First-principles data

Task: estimate the DD-PBE0 result for one F atom replacing one O atom in a-In₂O₃ (site average, E_F at the conduction-band edge, referenced to ½F₂ and ½O₂) (remark: a learned potential made the glass; not checked against measurements; some sites trap no further electrons).
Answer: defect formation energy, q = +1 -1.28 eV

Q: What does RPBE//rev-vdW-DF2 give for atomic C on O-precovered Rh(211) (7.5 O/nm²) (slab area 1.07 × 10⁻¹⁴ cm² per cell) (remark: the same calculation in rev-vdW-DF2 missed its lab check on clean surfaces; the layer rearranges into a higher form than its reference, and a lower one may exist)?
A: The formation energy ΔE_f with respect to gaseous CH₄ and H₂ is 1.60 eV and the change in adsorbate binding energy from the clean surface (positive = weakened, negative = strengthened) is 0.26 eV.

Q: What does optB88-vdW//rev-vdW-DF2 give for the Al(CH₃)₂Cl₂ adsorbate on the Al/Rh-terminated RhAl(110) facet (remark: the same calculation in rev-vdW-DF2 missed its lab check)?
A: The formation energy relative to Al(s), CH₄(g), HCl(g) and H₂(g) is -2.65 eV.

Q: What does optB88-vdW//rev-vdW-DF2 give for CH₃CH₂CH₂CH₂ on the (0001) surface of ruthenium (remark: the same calculation in rev-vdW-DF2 missed its lab check)?
A: The formation energy ΔE_f with respect to gaseous CH₄ and H₂ is 1.85 eV.

Q: What does HSE06 give for a Si vacancy near the interface of SiO2 on 4H-SiC(11-20) (6.8 Å into the 4H-SiC from interface 2, at a site bonded to 4 C, Fermi level at the VBM of 4H-SiC, against Si) (remark: one site in one model; the defect moves or rebonds away from this site; not checked against measurements)?
A: The formation energy (q = +2) is 4.03 eV, the formation energy (q = +1) is 5.36 eV and the formation energy (q = 0) is 7.38 eV.

Q: What does r²SCAN give for the N_O defect in melt-quenched amorphous InGaZnO₄ (quench rate: 270 K/ps) (in place of an O atom that was bonded to Ga at 1.90 and 2.04 Å and In at 2.12 and 2.30 Å, Fermi level at the bottom of the conduction band, with 1/2 N₂ and 1/2 O₂ as references) (remark: a learned potential made the glass; not checked against measurements, and a related check on crystals missed; one site in one model)?
A: The defect formation energy, q = +1 is 5.15 eV and the defect formation energy, q = -1 is 4.27 eV.

Task: estimate the r2SCAN+rVV10//rev-vdW-DF2 result for CHNH adsorbed on Si-terminated HfSi(210) (axes b < c < a) (remark: the same calculation in rev-vdW-DF2 missed its lab check).
Answer: formation energy (gas-phase references: CH₄, NH₃, H₂) 1.17 eV

Q: What does RPBE//rev-vdW-DF2 give for Co(iPr-dad) adsorbed on Al/Co-terminated CoAl(110) (iPr-dad: 1,4-diisopropyl-1,4-diazabutadiene) (remark: the same calculation in rev-vdW-DF2 missed its lab check)?
A: The formation energy relative to Co(s), CH₄(g), NH₃(g) and H₂(g) is 9.93 eV.